{"formula": "a free-standing (101) film of 5 cation layers cut from tetragonal (P42/nmc) HfO2", "case": "indexed on a 3.6 × 3.6 × 5.2 Å cell, at -1.5% biaxial strain, bare", "xc": "r2SCAN+rVV10", "remark": "not checked against measurements", "effective coordination number in cation layer 1 from the surface, averaged over both faces": 6.5, "effective coordination number in cation layer 2 from the surface, averaged over both faces": 7.3, "effective coordination number in cation layer 3 from the surface, averaged over both faces": 7.1}
{"formula": "isolated slab with 6 metal-atom layers built from bulk P21/c Hf0.5Zr0.5O2 in the (001) orientation", "case": "1 H2O adsorbed on each side of the slab per 27 Å² cell, alternating Hf and Zr cation planes", "xc": "r2SCAN+rVV10", "remark": "not checked against measurements; sensitive to the arrangement of H", "effective coordination number in cation layer 1, counted from the surface with the higher vacuum level": 6.2, "effective coordination number in cation layer 2, counted from the surface with the higher vacuum level": 6.6, "effective coordination number in cation layer 3, counted from the surface with the higher vacuum level": 6.7, "effective coordination number in cation layer 4, counted from the surface with the higher vacuum level": 6.7, "effective coordination number in cation layer 5, counted from the surface with the higher vacuum level": 6.6, "effective coordination number in cation layer 6, counted from the surface with the higher vacuum level": 6.2}